r2SCAN meta-GGA run on low-density amorphous InGaZnO4 (5.24 g/cm³), Ga atom (bonded to 4 O; 3.57 Å from the defect) at interstitial H (charge -1; as a hydroxyl; nearest metals Ga at 2.4 Å, Zn at 2.5 Å, Ga at 3.1 Å, Ga at 3.6 Å and Zn at 3.6 Å) (remark: not checked against measurements; a learned potential made the glass; it may ionize in a larger cell; metals trap two of the electrons, and in HSE06 such forms are almost never as stable as charge +1; includes a lasting rearrangement of the glass; without the cell's charged background, about 0.2 eV higher per unit of positive charge; with the core hole its sign may differ) finished: initial-state ΔBE(Ga 1s) vs. the Ga mean in the defect-free film = -0.43 eV, initial-state chemical shift of the Ga 1s XPS binding energy from the same atom's defect-free value = -0.16 eV